At the r²SCAN+rVV10 level, a C atom (bonded to 3 H and C, and to Ru of the surface) of intact adsorbed acetylacetone (enol) on bare Ru(0001) (coverage 0.99 per nm²) shows a shortest bond length C-H of 1.09 Å, a longest bond length C-H of 1.19 Å, a bond length C-C of 1.48 Å, a bond length C-Ru (to the surface) of 2.46 Å and a height above the adsorbate-free surface's top heavy atom of 2.5 Å. At the r²SCAN molecular dynamics level, one impact of a neutral 8 eV He atom on W(100) without adsorbates (incident along the normal, on a line that passes 0.53 Å from W at the top and 1.73 Å from W 1.5 Å below the top, slab at 0 K, depths below the host's highest atom, negative above it) (remark: one trajectory, not a mean) shows a kinetic energy of the projectile (at 20.3 fs) of 6.81 eV, a kinetic energy of the projectile (at 23.9 fs) of 7.15 eV, a kinetic energy of the projectile (at 27.4 fs) of 7.39 eV, a kinetic energy of the projectile (at 30.8 fs) of 7.50 eV and a kinetic energy of the projectile (at 34.2 fs) of 7.54 eV. At the r²SCAN+rVV10 with HSE06 band edges level, Si on Se's site in monoclinic As2Se3 [P21/c] (on the 4e site with 2 As neighbours at a mean 2.43 Å) (remark: a charge may not be stable) shows a transition level above valence band (-1/-2) of 1.15 eV and a transition level below conduction band (-1/-2) of 0.85 eV. According to PBE0-D3(BJ)//ωB97X-D3(BJ), the gas-phase protolysis Rh(acac)(cod) + N2H4 → Rh(NH2NH)(cod) + Hacac (Hacac: acetylacetone (enol), acac: acetylacetonate, cod: 1,5-cyclooctadiene) (remark: the same calculation in ωB97M-V missed its lab check on activation energies; the saddle lies below the separated products) has an activation enthalpy at 298 K (from separated reactants, singlet path) of 55.4 kJ/mol. At the RPBE//rev-vdW-DF2 level, the reaction AlH(Cp)* → Al(Cp)* + H* on Al/Co-terminated CoAl(110) (remark: this method puts whole depositions too far uphill) shows a reaction energy (each species adsorbed separately) of -1.17 eV. According to r²SCAN+rVV10, a polar tetragonal (P4mm) BaTiO3(001) slab between the (001) faces of two short-circuited rhodium electrodes (17 cation planes thick, ending in TiO2, fcc Rh strained to fit the film, abrupt single-domain model, planes counted from the interface that the polarization points away from) (remark: not checked against measurements) has a mean cation Bader charge in cation plane 1 of 2.13 e, a mean cation Bader charge in cation plane 2 of 1.57 e, a mean cation Bader charge in cation plane 3 of 2.29 e, a mean cation Bader charge in cation plane 4 of 1.56 e, a mean cation Bader charge in cation plane 5 of 2.30 e and a mean cation Bader charge in cation plane 6 of 1.56 e. According to scalar-relativistic Hartree-Fock, an isolated Si⁰–Cl⁰ atom pair (lowest electronic state found, relative to the separate atoms) (remark: not checked against measurements) has an interaction energy (0.9 Å apart) of 104.1 eV, an interaction energy (1 Å apart) of 70.95 eV, an interaction energy (1.1 Å apart) of 46.56 eV, an interaction energy (1.2 Å apart) of 29.11 eV, an interaction energy (1.3 Å apart) of 17.19 eV and an interaction energy (1.4 Å apart) of 9.313 eV. According to rev-vdW-DF2, the reaction Ir(EtCp)(cod)* → Ir(cod)* + (EtCp)* on Si-terminated IrSi(011) (axes b < a < c) (cod: 1,5-cyclooctadiene) (remark: this method puts whole depositions too far uphill) has a reaction energy (each species adsorbed separately) of -2.12 eV. At the HSE06 on r²SCAN+rVV10 geometries level, a substrate-free ZrO2 film 7 cation layers thick, cut parallel to the (110) plane of the tetragonal P42/nmc crystal (indexed on a 3.6 × 3.6 × 5.2 Å cell, bare) (remark: not checked against measurements; it may have no barrier to the lower form; only metastable; the k-mesh can miss a band edge) shows an ionisation energy (mean of both faces) of 8.16 eV, an electron affinity (mean of both faces) of 3.42 eV and a computed band gap (counting any surface states) of 4.73 eV. At the r²SCAN+rVV10 level, the reaction GeH4(g) → GeH3* + H* (dissociative adsorption; GeH3 goes to the Ge atom and H to the Si atom) at the two atoms of one dimer (bare Si and bare Ge) on clean Si0.75Ge0.25(001)-(2×1) surface of a layer commensurate with the silicon lattice (−1.0% in-plane strain) (2.36 nm² cell) (remark: this method missed its lab check on barriers; one random arrangement of the alloy; other bonds change too) shows an activation barrier (from the adsorbed state) of 0.42 eV, a transition-state energy (relative to the separated reactants) of -0.07 eV and an overall barrier (largest rise from any state to a later one) of 0.42 eV. At the HSE level, an O vacancy in a stack of amorphous SiO2 sandwiched between W(110) electrodes, with an excess of 1.8 O per nm² (6.0 Å from the electrode's outer plane at interface 2, in the amorphous SiO2, at a site bonded to 2 Si, 8.8×10¹³ per cm²) (remark: one site in one model) shows a charge state at the electrode's Fermi level of 0.00 e, a number of Bader electrons that the electrode gains from the defect of 0.05 and a shortest distance across the vacancy, Si-Si of 2.44 Å. According to r²SCAN, monoclinic (P21/c) Hf0.5Zr0.5O2 with Y on 12.5% of the cation sites, Ce on 6.25% of the cation sites and compensating vacancies on 3.12% of the O sites (stress-free, one quasi-random Hf13Zr13Y4Ce2O62 cell) (remark: the monoclinic phase is strongly distorted) has a shortest edge of the pseudocubic cell of 5.213 Å, a middle edge of the pseudocubic cell of 5.221 Å and a longest edge of the pseudocubic cell of 5.380 Å. At the LAK on r²SCAN geometries level, an O atom (bonded to 2 In at 1.99 Å) in amorphous In-Ga-Zn oxide (In:Ga:Zn = 2:1:1) (defect-free, quenched sample 5) (remark: such values missed their lab check; a learned potential made the glass) shows a quadrupole coupling C_Q of ¹⁷O of 5.19 MHz. At the scalar-relativistic LDA level, an isolated Co⁰–Kr⁰ atom pair (lowest electronic state found, relative to the separate atoms) (remark: not checked against measurements) shows an interaction energy (2 Å apart) of 0.341 eV, an interaction energy (2.2 Å apart) of 0.079 eV, an interaction energy (2.4 Å apart) of -0.148 eV, an interaction energy (2.6 Å apart) of -0.199 eV and an interaction energy (2.8 Å apart) of -0.190 eV. At the LAK on r²SCAN geometries level, a Ga atom (bonded to 4 O; 3.79 Å from the defect) at an O vacancy holding one H (charge +1; as H on metal; the missing O was bonded to 2 Ga and 2 Zn; nearest metals Ga at 1.8 Å, Zn at 2.0 Å, Ga at 2.5 Å, Zn at 2.7 Å and Zn at 2.9 Å) in Ga-Zn-O in the amorphous phase (Ga:Zn at. ratio 1:1) (remark: such values missed their lab check; a learned potential made the glass; the sign means little, as η is near 1) shows a quadrupole coupling C_Q of ⁷¹Ga of 11.2 MHz. According to HSE, Y on Si's site in 4H-SiC [P63mc] (4H polytype, charge 0, spin 1/2, on the quasi-cubic site of Si, about Cs symmetry, nucleus: Si with 4 C at 1.86 to 1.91 Å, 1.88 Å from the atom with the most spin, mean of 3 alike) (remark: the isotropic part lacks core polarization) has a principal ²⁹Si hyperfine value (smallest in size) of 24.8 MHz, a principal ²⁹Si hyperfine value (middle in size) of 25.3 MHz and a principal ²⁹Si hyperfine value (largest in size) of 26.5 MHz.